Lu2Ge2O5 [#164], at p = 1.5 GPa by PBE (remark: doubtful) => hole mass (harmonic mean over directions) 1.597 m_e
rock-salt NaBr, biaxial ε∥ = -3.6%, (001) plane by PBE+D3(BJ) => hole mass (harmonic mean over directions) 0.910 m_e, energy relative to the unstrained cell 13.99 meV/atom, mean in-plane stress, positive in tension -2.686 GPa